AlIn$_{5}$P$_{2}$As$_{4}$ (P3m1), $\mathrm{Ti_{In}}$ center (site 2 of 5), 20% Ti by DFT-r2SCAN => total spin magnetic moment of the cell 1 μB, largest local magnetic moment (spin contribution) 0.873 μB
InAsS$_{4}$ (I$\bar{4}$), $\mathrm{Ru_{As}}$ center, 1 in 5 by PBEsol+SOC => total spin magnetic moment of the cell 0.996 μB, largest local magnetic moment (spin contribution) 0.451 μB, highest atom-resolved orbital moment m$_{L}$ in absolute value 0.001 μB
Al$_{3}$CoHf$_{2}$ (P6$_{3}$/mmc), neutral $\mathrm{Vac_{Hf}}$ center, 36-atom cell by DFT-HSE06 (remark: doubtful) => total spin magnetic moment of the cell 10.87 μB
In3AlN4 (Pc), C substituting for N (site 4 of 4), 1 in 16 by PBEsol+D3(BJ) => total spin magnetic moment of the cell 0.954 μB, largest local magnetic moment (spin contribution) 0.386 μB
Sr4OCl6 (P63mc), K substituting for Sr (10-fold site), 1 in 16 by r²SCAN+rVV10 => total spin magnetic moment of the cell 1 μB, largest local magnetic moment (spin contribution) 0.854 μB
AlIn$_{6}$P$_{5}$Sb$_{2}$ (R3m), $\mathrm{S_{P}}$ center (site 2 of 5), 5% S by DFT (LDA) (remark: doubtful) => total spin magnetic moment of the cell 0.000 μB, largest local magnetic moment (spin contribution) 0.000 μB
Te$_{2}$SeO$_{7}$, vanadium replacing Te in a sheet, 1 in 8 by DFT-r2SCAN => total spin magnetic moment of the cell 1 μB, largest local magnetic moment (spin contribution) 0.775 μB
AgCo$_{7}$Ta$_{4}$ (R$\bar{3}$m), neutral $\mathrm{Vac_{Co}}$ center (next to 6 Co), 36-atom cell by DFT-PBEsol (remark: doubtful: two programs disagree under PBEsol) => total spin magnetic moment of the cell 3.689 μB